Simulation summary

ordered Mg0.5Zn0.5O (P3m1) | HSE06@PBE | computed band gap 3.2 eV; vs expt.: Mg0.5Zn0.5O (alloy): band gap = 4.5 eV (film)
beta-WB | PW91 | density of states within about 0.2 eV of the Fermi level 0.401 states/eV per atom | mean Fermi velocity 6.621 10⁵ m/s